Calculated properties

At the r²SCAN level, Ti4AgAl3 (I4/mmm) shows a ΔEf of -0.3 eV atom⁻¹.
According to PET-OMAD-S (machine-learned potential), Zn4RhIrSi2 (P-6m2, #187) has a ΔEf of -0.4 eV atom⁻¹.
At the r2SCAN+SOC level, CaLuRh2 (P4/mmm) (remark: doubtful: it includes the strain energy of another functional's geometry) shows a ΔEf of -0.7 eV atom⁻¹.
According to N12, Hg2Zn2SeS2Te (Pm, #6) has a ΔEf of -0.3 eV atom⁻¹.
At the GGA-PBEsol level, Zr2TiPt (P4/mmm) shows a ΔEf of -0.5 eV atom⁻¹.
According to r2SCAN+D4+SOC, Ga5NAs4 (I-4m2, #119) has a ΔEf of -0.3 eV atom⁻¹.
At the optB88-vdW level, InGaSbAs (P3m1) shows a ΔEf of -0.1 eV atom⁻¹.
According to DFT-LDA, MgBaPO4F (C2/c, #15) (remark: doubtful: it includes the strain energy of another functional's geometry) has a ΔEf of -3.3 eV atom⁻¹.
At the r2SCAN+rVV10 level, Pt2Ni2Ti (C2/m, #12) shows a ΔEf of -0.5 eV atom⁻¹.
At the GGA-PBEsol level, Co3Fe6SiGe2 (C2/m, #12) (remark: doubtful: it relaxed to a cell whose proportions differ from the given one's by over 8%) shows a ΔEf of -0.2 eV atom⁻¹.
At the r²SCAN level, Al2AgCuO4 (P-3m1, #164) (2 + 2 superlattice) shows a ΔEf of -2.3 eV atom⁻¹.
At the r²SCAN level, Ba4InGa5Si2 (Imm2) shows a ΔEf of -0.5 eV atom⁻¹.
According to r2SCAN+D3(BJ), InBiSb2S6 (R3m, #160) has a ΔEf of -0.5 eV atom⁻¹.
At the SOGGA level, Hg2Mg4S3Se3 (P3m1) shows a ΔEf of -0.9 eV atom⁻¹.
According to r²SCAN, Zr3C2S (P63/mmc, #194) has a ΔEf of -1.4 eV atom⁻¹.
According to r²SCAN, Pd2CaGeSi (I4mm, #107) has a ΔEf of -0.8 eV atom⁻¹.
According to vdW-DF2, Co2Cr (P63/mmc, #194) has a ΔEf of 0.2 eV atom⁻¹.
At the r²SCAN level, ScLiCl4 (P2/m, #10) (remark: doubtful: it includes the strain energy of another functional's geometry) shows a ΔEf of -2.3 eV atom⁻¹.
According to rev-vdW-DF2, VW2S3Se3 (Cm, #8) (remark: doubtful: it includes the strain energy of another functional's geometry) has a ΔEf of -0.8 eV atom⁻¹.
At the optB88-vdW level, Ga2InCd3Sb3S3 (Cm, #8) (remark: doubtful: it includes the strain energy of another functional's geometry) shows a ΔEf of -0.4 eV atom⁻¹.
At the r²SCAN level, Al2In2ScZr3 (I4mm, #107) shows a ΔEf of -0.5 eV atom⁻¹.
According to HSE, TiNiGe (P-62m) (remark: doubtful: it includes the strain energy of another functional's geometry) has a ΔEf of -0.7 eV atom⁻¹.
At the SevenNet-0+D3(BJ) (machine-learned potential) level, trigonal ZrLi2F6 shows a ΔEf of -3.4 eV atom⁻¹.
At the GGA-PBEsol level, Al3WNb2 (R-3m, #166) shows a ΔEf of -0.2 eV atom⁻¹.
At the PET-MAD-S 1.6 (machine-learned potential) level, Sc2SbSe (R3m) shows a ΔEf of -1.4 eV atom⁻¹.
At the PET-OMat-S (machine-learned potential) level, ZrSnPtS6 (Cm) (remark: doubtful: it includes the strain energy of another functional's geometry) shows a ΔEf of -0.7 eV atom⁻¹.
According to r²SCAN, HfAlYN2 (C2/m, #12) (remark: doubtful: it includes the strain energy of another functional's geometry) has a ΔEf of -1.3 eV atom⁻¹.
According to r²SCAN, RuPbF6 (R-3, #148) has a ΔEf of -2.2 eV atom⁻¹.
At the r²SCAN level, TiTaMo2 (F-43m) shows a ΔEf of -0.1 eV atom⁻¹.
At the r²SCAN level, Zn3STe2 (Cc) shows a ΔEf of -0.7 eV atom⁻¹.
According to DFT-LDA, CsPbBiCl6 (P312) (remark: doubtful: it relaxed to a cell whose proportions differ from the given one's by over 8%) has a ΔEf of -1.4 eV atom⁻¹.
At the rSCAN level, RhB2 (Pmmn, #59) shows a ΔEf of -0.1 eV atom⁻¹.